Task: estimate the DFT (LDA) result for the (010) AlYN$_2$ surface (No. 33) (film 3.5 angstroms in thickness).
Answer: calculated lowest direct bandgap 1.649 eV

Task: estimate the DFT-PBEsol result for the (100) Ca$_2$GeP$_2$ surface (No. 36) (film 3.8 angstroms in thickness).
Answer: calculated lowest direct bandgap 1.054 eV

Q: What does TASK give for a (110) thin film of PdBaS$_2$ (about 11 Å thick, with calcium in place of the outermost barium)?
A: The calculated lowest direct bandgap is 0.794 eV.

Task: estimate the N12-SX result for the (11-20) Y$_2$RbCsSe$_4$ surface (No. 187) (film 4.2 angstroms in thickness).
Answer: calculated lowest direct bandgap 3.579 eV